r2SCAN run on H solute at the Σ11 (113)/[1-10] symmetrical tilt grain boundary of bcc Mo, most energetically favourable site, 1 impurity atom per 0.99 nm² finished: solute-to-nearest-Mo distance for the H solute = 2.05 angstrom, atoms-in-molecules (AIM) charge of the H solute atom = -0.44 e, Voronoi cell volume of the H solute = 10.3 Å³
r2SCAN run on H at the coincidence interface of Mo(110) with N-terminated wurtzite AlN(000-1), most stable site, one solute atom per 0.84 nm², matched at 6:5 surface cells, rotated by 19.5°, AlN strained by 1.4% and -0.6% (remark: an idealized interface, with no sites tried inside the AlN) finished: solute-to-nearest-Mo distance for the H solute = 1.82 angstrom, solute-to-nearest-N distance for the H solute = 2.32 angstrom, atoms-in-molecules (AIM) charge of the H solute atom = -0.45 e, Voronoi cell volume of the H solute = 9.2 Å³